Calculated properties

rev-vdW-DF2//r2SCAN+rVV10 gives the reaction Sn* + 2 B(CH3)3(g) → [2 B in Sn's place, with 2 CH3 adsorbed]* + Sn(CH3)4(g) at a top Sn atom (originally bonded to 5 O) on adsorbate-free rutile-type SnO2(110) (lateral cell area of 1.29 nm²) (remark: not checked against measurements; a state may be metastable; sensitive to the slab's thickness) a reaction energy of the conversion of -3.42 eV.
ωB97M-V//r2SCAN+rVV10 predicts that the reaction Ni* + B(CH3)3(g) → [1 B in Ni's place, with 1 CH3 adsorbed]* + Ni(CH3)2(g) at a top Ni atom (originally bonded to 5 O) on clean NiO(100) (lateral cell area of 1.38 nm²) (remark: not checked against measurements; another spin state is close in energy) has a reaction energy of the conversion of 2.87 eV.
HSE06-D3(BJ)//r2SCAN+rVV10 predicts that the reaction Si* + NbF5(g) → [1 Nb in Si's place, with 1 F adsorbed]* + SiF4(g) at a top Si atom (originally bonded to 4 O) on amorphous SiO2 containing 1.4 free OH per nm² (lateral cell area of 1.45 nm²) (remark: not checked against measurements; a state may be metastable; another Si also takes a fifth neighbour, which the equation doesn't show; one patch of a glass that a learned potential made; the site is in a strained three-membered ring; the surface is metastable, as it has a lower form) has a reaction energy of the conversion of -1.27 eV.
rev-vdW-DF2//r2SCAN+rVV10 gives the reaction Co* + SiF4(g) → [1 Si in Co's place, with 2 F adsorbed]* + CoF2(g) at a top Co atom (originally bonded to 5 O) on clean CoO(100) (lateral cell area of 1.42 nm²) (remark: not checked against measurements; its electronic state is in doubt) a reaction energy of the conversion of 1.90 eV.